the gas-phase dissociation RuCp(SiH3)(CO)⁺ → Ru(SiH3)(CO) + Cp⁺ was studied in ωB97M-V//ωB97X-D3(BJ) (remark: not checked against measurements), where its dissociation energy (T = 0 K) equals 5.43 eV.